AgUCsSe₃ (Cmcm) was studied in PBEsol, where its density of states within about 0.4 eV of the Fermi level equals 1.007 states/eV per atom, its spin polarisation near the Fermi level equals 99.10 % and its largest spin moment on one atom equals 1.930 μB. Within OFR2, CrB-type yttrium monosilicide (Cmcm) is found to have a density of states within about 0.4 eV of the Fermi level of 0.530 states/eV per atom. The Mn_Nb defect (next to 6 Nb, 5 Si and 4 Ti) in Nb₅Ti₅Si₆ (Amm2) (1 in 10) was studied in HISS, where its density of states within about 0.4 eV of the Fermi level equals 0.476 states/eV per atom, its spin polarisation near the Fermi level equals -3.62 %, its net spin moment of the cell equals 3.767 μB and its largest spin moment on one atom equals 4.265 μB. Within HSE06, In₃Pt₂La₃ (P-62m) is found to have a density of states within about 0.4 eV of the Fermi level of 0.524 states/eV per atom. Within rVV10, the Fe_W defect in SnWS₄ (Cm) (1 in 6) is found to have a density of states within about 0.4 eV of the Fermi level of 0.388 states/eV per atom, a spin polarisation near the Fermi level of -0.75 %, a net spin moment of the cell of 0.785 μB and a largest spin moment on one atom of 1.186 μB. The P_Te defect (next to 2 V and 1 Zr) in a sheet of V₂ZrTe₆ (1 in 18) was studied in HSE06, where its density of states within about 0.4 eV of the Fermi level equals 0.232 states/eV per atom and its largest spin moment on one atom equals 1.869 μB. TaV5C6 (C2/m) was studied in MS1, where its density of states within about 0.4 eV of the Fermi level equals 0.521 states/eV per atom. The Sr_La defect (8-fold site) in Sn₄Pd₂La₃ (C2/m) (1 in 12) was studied in r2SCAN, where its density of states within about 0.4 eV of the Fermi level equals 0.518 states/eV per atom.